First-principles data

ZrMoTiTe6 (space group R3, No. 146) by r2SCAN+rVV10 (remark: doubtful: the cell and its end members may not have kept one structure) -> energy relative to the composition-weighted average of Mo2TiTe6 and Zr2TiTe6 in their R-3 forms 2.701 meV atom⁻¹